DFT results

Within HSEsol, monoclinic Li<sub>2</sub>WO<sub>6</sub>Te (P2<sub>1</sub>/c) is found to have a unit cell dimension a of 5.332 Å, a lattice constant b of 12.867 Å, a c lattice constant of 8.435 Å and a lattice parameter β of 125.09 degrees.

pyrochlore lanthanum zirconate was studied in vdW-DF-cx, where its calculated E<sub>g</sub> (direct) equals 3.94 eV.